Calculated properties

RuNi8 [I4/mmm] was studied in MACE-MPA-0 (machine-learned potential), where its Voigt–Reuss–Hill shear modulus equals 97.89 GPa, its E_Hill equals 255.0 GPa, its elastic modulus C11 equals 369.3 GPa, its elastic modulus C12 equals 101.6 GPa, its elastic modulus C13 equals 173.9 GPa and its elastic modulus C33 equals 300.2 GPa.
KBiSTe [R3m] was studied in GGA-PBEsol, where its Voigt–Reuss–Hill shear modulus equals 18.74 GPa, its E_Hill equals 47.31 GPa, its elastic modulus C11 equals 64.03 GPa, its elastic modulus C12 equals 19.42 GPa and its elastic modulus C13 equals 21.00 GPa.
Within PET-OMat-S (machine-learned potential), Y5Ge [C2/m] (remark: doubtful) is found to have a Voigt–Reuss–Hill shear modulus of 13.33 GPa, an E_Hill of 35.85 GPa, a ν_VRH of 0.345, a polycrystalline longitudinal sound velocity of 3.455 km/s, a vt (polycrystal) of 1.681 km/s and a Debye temperature (elastic) of 180.3 K.
Within PET-OMAD-S+D3(BJ) (machine-learned potential), Al2P2SeS5 [Cm] is found to have a Voigt–Reuss–Hill shear modulus of 13.16 GPa, an E_Hill of 34.18 GPa, a largest normal-mode wavenumber at the simulation cell's Brillouin-zone center of 493.8 cm⁻¹, a ΔH_mix relative to AlPSe3 (C2/m) and AlPS3 (C2/m) of 15.89 meV per atom and a ν_VRH of 0.298.
HgZn3Se3Te [P3m1] was studied in Stillinger-Weber (force field), where its Voigt–Reuss–Hill shear modulus equals 24.64 GPa, its E_Hill equals 65.82 GPa, its elastic modulus C11 equals 109.9 GPa, its elastic modulus C12 equals 54.29 GPa, its elastic modulus C13 equals 45.75 GPa and its elastic modulus C33 equals 92.80 GPa.
Within SevenNet-l3i5 (machine-learned potential), Na2MgZrS4 [P2/m] is found to have a Voigt–Reuss–Hill shear modulus of 25.60 GPa, an E_Hill of 65.55 GPa, a ν_VRH of 0.281, a polycrystalline longitudinal sound velocity of 5.354 km/s, a vt (polycrystal) of 2.957 km/s and a Debye temperature (elastic) of 358.2 K.
Within PET-OMat-S (machine-learned potential), In4AlP2As3 [R3m] is found to have a Voigt–Reuss–Hill shear modulus of 29.65 GPa, an E_Hill of 75.26 GPa, an elastic modulus C11 of 99.53 GPa, an elastic modulus C12 of 34.56 GPa, an elastic modulus C13 of 28.25 GPa and an elastic modulus C33 of 107.8 GPa.
Pb6SiO8 [F-43m] was studied in MACE-MPA-0 (machine-learned potential), where its Voigt–Reuss–Hill shear modulus equals 16.99 GPa, its E_Hill equals 43.39 GPa, its elastic modulus C11 equals 48.46 GPa, its elastic modulus C12 equals 24.49 GPa, its elastic modulus C44 equals 21.46 GPa and its ν_VRH equals 0.277.
Within GFN1-xTB (tight binding), Ag2ZnCl4 [I-42m] is found to have a Voigt–Reuss–Hill shear modulus of 3.23 GPa, an E_Hill of 9.09 GPa, an elastic modulus C11 of 18.14 GPa, an elastic modulus C12 of 15.32 GPa and an elastic modulus C13 of 15.34 GPa.
HfGeO4 (hafnium germanate) [C2/m] was studied in GGA-PBEsol, where its Voigt–Reuss–Hill shear modulus equals 33.30 GPa, its E_Hill equals 93.02 GPa, its ν_VRH equals 0.397, its polycrystalline longitudinal sound velocity equals 5.336 km/s and its vt (polycrystal) equals 2.210 km/s.
SrScAs [P4/nmm] was studied in MACE-MPA-0 (machine-learned potential), where its Voigt–Reuss–Hill shear modulus equals 17.10 GPa, its E_Hill equals 41.40 GPa, its elastic modulus C11 equals 71.77 GPa, its elastic modulus C12 equals 21.47 GPa, its elastic modulus C13 equals 13.14 GPa and its elastic modulus C33 equals 20.05 GPa.
Within EAM (force field), WPtAg [P4/nmm] is found to have a Voigt–Reuss–Hill shear modulus of 31.57 GPa, an E_Hill of 87.19 GPa, an elastic modulus C11 of 197.3 GPa, an elastic modulus C12 of 71.83 GPa, an elastic modulus C13 of 110.4 GPa and an elastic modulus C33 of 128.9 GPa.
Within PET-MAD-S 1.6 (machine-learned potential), Ag2HPS4 [P1] is found to have a Voigt–Reuss–Hill shear modulus of 10.31 GPa, an E_Hill of 27.05 GPa, a ν_VRH of 0.312, a polycrystalline longitudinal sound velocity of 3.124 km/s, a vt (polycrystal) of 1.634 km/s and a Debye temperature (elastic) of 199.8 K.
Be2Ge2PBiAs2 [C2] was studied in PET-OMat-S (machine-learned potential), where its Voigt–Reuss–Hill shear modulus equals 43.46 GPa, its E_Hill equals 105.7 GPa, its largest normal-mode wavenumber at the simulation cell's Brillouin-zone center equals 562.2 cm⁻¹, its ΔH_mix relative to Be2Ge2PAs3 (C2) and Be2Ge2PBi3 (C2) equals 22.10 meV per atom, its ν_VRH equals 0.216 and its polycrystalline longitudinal sound velocity equals 4.737 km/s.
Within PET-MAD-S 1.6 (machine-learned potential), FrCdCl3 [P63/mmc] is found to have a Voigt–Reuss–Hill shear modulus of 7.73 GPa, an E_Hill of 20.25 GPa, an elastic modulus C11 of 31.45 GPa, an elastic modulus C12 of 12.74 GPa, an elastic modulus C13 of 7.39 GPa and an elastic modulus C33 of 42.11 GPa.
Pb5S3Se2 [R-3m] was studied in SevenNet-l3i5 (machine-learned potential), where its Voigt–Reuss–Hill shear modulus equals 23.34 GPa, its E_Hill equals 60.54 GPa, its elastic modulus C11 equals 78.88 GPa, its elastic modulus C12 equals 30.16 GPa, its elastic modulus C13 equals 39.87 GPa and its elastic modulus C33 equals 69.61 GPa.